Calculated properties

crystal & space group & system & functional & remark & result \\
\hline
Hf5TiN6 & P4/mmm & - & LDA & - & density of states within about 0.4 eV of the Fermi level 0.323 states/eV per atom \\
Co3Pt2Cu3 & P-4m2 & - & PBEsol & - & density of states within about 0.4 eV of the Fermi level 1.017 states/eV per atom; spin polarisation near the Fermi level -60.99 %; largest spin moment on one atom 1.769 μB \\
HfZrSe2Te2 & P-3m1 & - & r2SCAN+rVV10 & doubtful & density of states within about 0.4 eV of the Fermi level 0.215 states/eV per atom \\
Li2CdSiGe2 & R3m & neutral Ge antisite on the Si site (Ge_{Si}), 24-atom cell & PBE & - & density of states within about 0.4 eV of the Fermi level 0.224 states/eV per atom \\
VGe3 & Pm-3n & substitutional Si impurity at the Ge site (Si_{Ge}), 4.17% Si & PBEsol & - & density of states within about 0.4 eV of the Fermi level 0.639 states/eV per atom; spin polarisation near the Fermi level -20.62 %; net spin moment of the cell 12.24 μB; largest spin moment on one atom 1.351 μB \\
YAgMg & P31m & neutral Mg-site vacancy (V_{Mg}) (9-fold site), 27-atom cell & r²SCAN & - & density of states within about 0.4 eV of the Fermi level 0.841 states/eV per atom \\
ScZrGa2Ge2 & C2 & Mn substituting for Sc, 1 in 6 & PBEsol & - & density of states within about 0.4 eV of the Fermi level 0.435 states/eV per atom; spin polarisation near the Fermi level 2.16 %; net spin moment of the cell 2.518 μB; largest spin moment on one atom 2.840 μB \\
Ti2CSn MAX phase & - & substitutional B impurity at the C site (B_{C}), under +1.6% of biaxial strain in the (0001) plane (on the ordered crystal's own axes), 12.5% B & PBE & - & density of states within about 0.4 eV of the Fermi level 0.465 states/eV per atom \\
bcc vanadium & - & - & WC & - & density of states within about 0.4 eV of the Fermi level 1.565 states/eV per atom \\
Cr6Cu2CN & Fm-3m & - & PBEsol & doubtful: the average over energy may be far from the value at the Fermi level itself, and can even change the other way & density of states within about 0.4 eV of the Fermi level 1.238 states/eV per atom \\
Ta3Mo3Al2C4 & P3m1 & substitutional Nb impurity at the Mo site (Nb_{Mo}) (site 3 of 3), 16.7% Nb & rev-vdW-DF2 & - & density of states within about 0.4 eV of the Fermi level 0.394 states/eV per atom \\
AlB2-type MnB2 & P6/mmm & neutral Mn vacancy, 24-atom cell & PBE & - & density of states within about 0.4 eV of the Fermi level 0.312 states/eV per atom; spin polarisation near the Fermi level 18.12 %; net spin moment of the cell 3.718 μB; largest spin moment on one atom 2.407 μB \\